Simulation summary

crystal & symmetry & case & functional & computed energy band gap [eV] \\
\hline
PbTi2RuO6 & Fm-3m & at 8 GPa & WC & 0.00 \\
C$_{10}$H$_8$Br$_2$F$_2$Sb$_2$Pt & P$\bar{1}$, #2 & - & HSE06 hybrid DFT & 0.53 \\
NpSb2 & Cmce & - & PBEsol+SOC & 0.00 \\
orthorhombic cesium lead tribromide & Pnma, #62 & -0.8% uniaxial strain along [010] & HSE06 hybrid DFT & 3.79 \\
WCo3Si5 & I-4m2 & +1.6% biaxial strain in the (001) plane, other dimensions held & HSE06 hybrid DFT & 0.00 \\
Ta$_2$MoWSi$_2$C$_6$ & Cm, #8 & +1.2% biaxial strain in the (001) plane & HSE06 hybrid DFT & 0.00 \\
GaAlAsSb & P3m1, #156 & - & DFT (PBEsol) & 0.00 \\
NbCoSe2 & P-4m2 & +3.6% biaxial strain in the (001) plane & PBEsol+DMFT & 0.00 \\
RuAgCo & P3m1, #156 & on the lattice of RuIrCo & TM & 0.00 \\
C$_{26}$H$_8$F$_4$N$_4$S$_2$ & P2$_1$/c, #14 & at 1 GPa & HSE06+D3 & 0.78 \\
Ca2TaO3 & Immm & at 12 GPa & AM05 & 0.00 \\
C$_8$H$_6$Se$_2$ & P2$_1$/c, #14 & - & DFT-LDA & 2.18 \\
HfZrN2O & I4mm & - & HSE06 hybrid DFT & 2.86 \\
Nb$_8$Co$_4$SnSb$_3$ & Cm, #8 & -2.4% biaxial strain in the (100) plane & HSE06 hybrid DFT & 0.00 \\
ordered Ge$_{0.75}$Si$_{0.25}$C & P$\bar{6}$m2, #187 & +1% uniaxial strain along [11-20] & evGW@r2SCAN & 2.21 \\
ScPd$_6$Te & P4/mmm, #123 & - & optB88-vdW & 0.00 \\